First-principles data

crystal, case, method, remark, ⁶⁹Ga quadrupolar coupling constant C_Q [MHz], ∫(ρ↑ − ρ↓) dV over the atom's Voronoi cell [electrons]
β-Ga2O3, "missing O atom neighboring S incorporated on the O sublattice, charge +1, spin 1/2, on the O site with 3 Ga at a mean 1.91 Å and the O site with 3 Ga at a mean 1.91 Å, about C1 symmetry, nucleus: Ga with 5 O at 1.90 to 2.02 Å, 3.54 Å from the atom with the most spin", r2SCAN on HSE06 geometries, this charge is never the stable one, 26.9, 0.054
hexagonal GaN, "N self-interstitial neighboring Mn incorporated on the Ga sublattice, charge -1, spin 2, about Cs symmetry, nucleus: Ga with 4 N at 1.91 to 1.97 Å, 3.26 Å from the atom with the most spin", PBEsol on HSE06 geometries, -, -13.5, 0.010